DFT results

At the r2SCAN+rVV10 level, Al replacing Mn in orthorhombic HMnNiO3 (Cmc21) (1 in 4) shows a substitutional energy of -2.65 eV.
At the LDA level, Te replacing S (next to 1 Ag, 2 In and 1 Sn) in rhombohedral Sn2In3AgS8 (R3m) (1 in 16) (remark: doubtful: it includes the strain energy of another functional's geometry) shows a substitutional energy of 0.82 eV.